DFT results

amorphous MgSiO3, one H2O molecule, at one cell's bottleneck, in a ring of 2 Mg, 5 Si and 7 O atoms, centred 1.65 Å from the nearest atom of the undisturbed glass, closest contact H to O 1.65 Å
functional: r2SCAN+rVV10
remark: a learned potential made the glass; for the intact gas, which may also react with the glass; a lower path may be missing
hop distance over the barrier: 2.1 Å
maximum net displacement of a glass atom in the jump over the barrier: 1.0 Å
hopping barrier for that one jump from its shallower minimum, using coarser settings: 0.09 eV
activation energy for that single hop out of the deeper well (coarser computational settings): 1.09 eV

hydrogenated amorphous silicon carbide (a-SiC:H, 42 at.% H, Si40C44H60 cell), one He atom, at one cell's bottleneck, in a ring of 13 Si and 13 C atoms, centred 1.23 Å from the nearest atom of the undisturbed glass, closest contact He to H 1.78 Å
functional: r2SCAN+rVV10
remark: the glass is a bond-switching model
hop distance over the barrier: 3.6 Å
maximum net displacement of a glass atom in the jump over the barrier: 0.2 Å
hopping barrier for that one jump from its shallower minimum, using coarser settings: 0.15 eV
activation energy for that single hop out of the deeper well (coarser computational settings): 0.62 eV

amorphous GeSe2, one CO molecule, at one cell's bottleneck, centred 2.44 Å from the nearest atom of the undisturbed glass, closest contact C to Se 2.56 Å
functional: r2SCAN+rVV10
remark: a learned potential made the glass; a lower path may be missing
hop distance over the barrier: 3.9 Å
maximum net displacement of a glass atom in the jump over the barrier: 1.1 Å
hopping barrier for that one jump from its shallower minimum, using coarser settings: 0.06 eV
activation energy for that single hop out of the deeper well (coarser computational settings): 0.66 eV

vitreous La2Si2O7, one triplet O2 molecule, at the bottleneck in one periodic cell, closest contact 2.45 Å between O of the gas and O of the glass, opening centred 1.75 Å from the nearest atom of the undisturbed structure
functional: r2SCAN+rVV10
remark: a learned potential made the glass; bonds of the glass change; the search can miss sites where the gas takes an electron or reacts; the barrier is only a lower bound for its path; a lower path may be missing
hop distance over the barrier: 0.9 Å
maximum net displacement of a glass atom in the jump over the barrier: 0.3 Å
hopping barrier for that one jump from its shallower minimum, using coarser settings: 0.01 eV
activation energy for that single hop out of the deeper well (coarser computational settings): 0.11 eV

vitreous GeO2, one H2 molecule, at one cell's bottleneck, in a ring of 11 Ge and 11 O atoms, centred 2.15 Å from the nearest atom of the undisturbed glass, closest contact H to O 2.08 Å
functional: r2SCAN+rVV10
remark: a learned potential made the glass
hop distance over the barrier: 4.7 Å
maximum net displacement of a glass atom in the jump over the barrier: 0.5 Å
hopping barrier for that one jump from its shallower minimum, using coarser settings: 0.39 eV
activation energy for that single hop out of the deeper well (coarser computational settings): 0.52 eV

vitreous Sc2O3, one Kr atom, at one cell's bottleneck, in a ring of 4 Sc and 4 O atoms, centred 1.62 Å from the nearest atom of the undisturbed glass, closest contact Kr to O 2.41 Å
functional: r2SCAN+rVV10
remark: a learned potential made the glass; bonds of the glass change; a lower path may be missing
hop distance over the barrier: 3.5 Å
maximum net displacement of a glass atom in the jump over the barrier: 1.0 Å
hopping barrier for that one jump from its shallower minimum, using coarser settings: 2.26 eV
activation energy for that single hop out of the deeper well (coarser computational settings): 2.62 eV